{"compound": "AgAlS₂", "space_group": "Pna2₁", "system": "(1 0 0) face, 6.6 Å thick layer", "method": "PET-OMat-S (machine-learned potential)", "specific surface energy [J/m²]": 0.21}
{"compound": "Ba₂LuScAu₂Te₆", "space_group": "C2/m", "method": "DFT-r2SCAN", "average volume per atom [Å^3/atom]": 31.2}